* W4Se7Te [Cm]: PET-OMat-S+D3(BJ) (machine-learned potential) lowest ω_opt(Γ) (< 0 if imaginary) 21.15 cm⁻¹